DFT results

Crystal & Space group & Case & Method & Remark & E_form [eV] \\
\hline
Sc2ZrS3 & P63/mmc & neutral vacant S site (Vac_S) (next to 6 Sc), 36-atom supercell, referenced to the pure elements & r2SCAN+SOC & doubtful: it includes the strain energy of another functional's geometry & 4.18 \\
Si & P21/m & neutral He interstitial, 36-atom cell, from the pure elements & optPBE-vdW & doubtful: it includes the strain energy of another functional's geometry & 0.23 \\
NbCuSe2 & P63mc & neutral vacant Nb site (Vac_Nb), 32-atom supercell, referenced to the pure elements & MS1 & doubtful: it includes the strain energy of another functional's geometry & 3.06 \\
MgCd5S2Te4 & Cm & neutral vacant Te site (Vac_Te) (site 3 of 4), 24-atom supercell, referenced to the pure elements & rev-vdW-DF2 & doubtful: it includes the strain energy of another functional's geometry & 2.10 \\
BeLa3CrS7 & P63 & neutral vacant S site (Vac_S) (site 2 of 3), 24-atom supercell, referenced to the pure elements & hybrid DFT (HSE06) & not the ground state & 2.59 \\
Sn2Ge3 & C2/m & neutral vacant Ge site (Vac_Ge) (site 1 of 3), 30-atom cell, Ge-rich growth conditions & PET-MAD-S 1.6 (machine-learned potential) & - & 1.81 \\
Sc2AsSb & P63/mmc & neutral vacant Sb site (Vac_Sb), 32-atom supercell, referenced to the pure elements & hybrid DFT (HSE06) & doubtful: it includes the strain energy of another functional's geometry & 3.14 \\
half-Heusler NiMnSb & F-43m & neutral Sb-on-Ni antisite, 24-atom cell, from the pure elements & DFT (PBEsol) & - & 4.21 \\
V3GaC2 & P63/mmc & neutral vacant Ga site (Va_Ga), 48-atom supercell, referenced to the pure elements & DFT (LDA) & doubtful: it includes the strain energy of another functional's geometry & 2.72 \\
Ta3W & P4/mmm & neutral Ta vacancy (next to 8 Ta), 32-atom cell, W-rich & r2SCAN+SOC & doubtful: it includes the strain energy of another functional's geometry & 2.77 \\
MgCdSSe & Pm & neutral Se vacancy (next to 3 Cd and 1 Mg), 32-atom cell, from the pure elements & MACE-MPA-0+D3(BJ) (machine-learned potential) & - & 2.75 \\
GeSi6C6Sn & Cm & neutral Si vacancy (site 4 of 6), 42-atom cell, from the pure elements & MACE-MPA-0 (machine-learned potential) & - & 3.77 \\
Hg2NiTeO6 & R-3 & neutral vacant O site (Vac_O), 40-atom supercell, referenced to the pure elements & hybrid DFT (HSE06) & not the ground state; doubtful: it includes the strain energy of another functional's geometry & 2.41 \\
Ge8SSe3Te4 & Pm & neutral Ge vacancy (site 4 of 8), 32-atom cell, from the pure elements & r2SCAN+rVV10 & - & 0.51 \\
Zr2TiRuN4 & P21/m & neutral vacant Zr site (Vac_Zr) (site 2 of 2), 32-atom supercell, referenced to the pure elements & MACE-MPA-0 (machine-learned potential) & - & 3.42 \\
PbPdO2 & Imma & neutral Pd vacancy, 32-atom cell, from the pure elements & hybrid DFT (HSE06) & doubtful: it includes the strain energy of another functional's geometry & 2.84 \\
Al6PAs3Sb2 & P3m1 & neutral vacant Al site (Vac_Al) (site 6 of 6), 48-atom supercell, referenced to the pure elements & DFT (LDA) & doubtful: it includes the strain energy of another functional's geometry & 2.14 \\
In8TeS2Se5 & P3m1 & neutral vacant In site (Vac_In) (site 7 of 8), 48-atom supercell, referenced to the pure elements & r2SCAN+D3(BJ) & - & 3.26 \\
Ga6AlAsSb6 & R3m & neutral As interstitial, 42-atom cell, from the pure elements & GAM & doubtful: it includes the strain energy of another functional's geometry & 2.80 \\
Hf4BC3 & Pm-3m & neutral C interstitial, 32-atom cell, from the pure elements & MACE-MPA-0 (machine-learned potential) & - & 0.54 \\
Sr3Cu2Sn7 & P2/m & neutral Sr vacancy (next to 4 Cu and 10 Sn), 24-atom cell, from the pure elements & r2SCAN+D3(BJ)-ATM+SOC & doubtful: it includes the strain energy of another functional's geometry & 3.21 \\
Ga3BP4 & Amm2 & neutral P interstitial, 32-atom cell, from the pure elements & hybrid DFT (HSE06) & doubtful: it includes the strain energy of another functional's geometry & 1.15 \\
LuCuO2 & P63/mmc & neutral He interstitial defect (He_i), 32-atom supercell, referenced to the pure elements & r2SCAN+D3(BJ)-ATM & - & 0.66 \\
La8Si5As & I-4 & neutral B interstitial defect (B_i), 28-atom supercell, referenced to the pure elements & hybrid DFT (HSE06) & doubtful: it includes the strain energy of another functional's geometry & 0.72 \\
inverse spinel NiAl2O4 & Imma & neutral Li interstitial defect (Li_i), 28-atom supercell, referenced to the pure elements & DFT (PBEsol) & - & 0.96 \\
Ga2Al3BN6 & R3 & neutral Al-on-B antisite defect (Al_B), 48-atom supercell, referenced to the pure elements & optB88-vdW & doubtful: it includes the strain energy of another functional's geometry & -1.40 \\
CrMnRuSb & F-43m & neutral Mn-on-Sb antisite defect (Mn_Sb), 32-atom supercell, referenced to the pure elements & DFT (r2SCAN) & - & 0.49 \\
ZrTiN2 & P-3m1 & neutral vacant Ti site (Vac_Ti), 32-atom supercell, referenced to the pure elements & MACE-MPA-0 (machine-learned potential) & - & 4.41 \\
Co2Ga3 & P-3m1 & neutral interstitial Ga (Ga_i), 30-atom cell, Ga-rich growth conditions & hybrid DFT (HSE06) & doubtful: it includes the strain energy of another functional's geometry & -1.00 \\
Ta3Nb2Au & P4/mmm & neutral vacant Ta site (Vac_Ta) (next to 4 Au, 4 Nb and 6 Ta), 24-atom supercell, referenced to the pure elements & mBEEF & doubtful: it includes the strain energy of another functional's geometry & 2.20 \\
CaMnFeGe2 & I-4m2 & neutral H interstitial defect (H_i), 25-atom supercell, referenced to the pure elements & DFT (PBEsol) & - & 0.04 \\
TiNbMo2Al12 & I4/mmm & neutral N interstitial defect (N_i), 32-atom supercell, referenced to the pure elements & DFT (LDA) & doubtful: it includes the strain energy of another functional's geometry & -0.91 \\